Computed values

Zr6CN2 (P-31m), (10-10) surface, 14.7 Å thick film
functional: PBEsol
work function Φ: 3.09 eV

InSiTe3 (P-31m), Cu_In, sublattice concentration 1/6
functional: MACE-MPA-0 (machine-learned potential)
remark: doubtful: it includes the strain energy of another functional's geometry
energy of substitution: 1.45 eV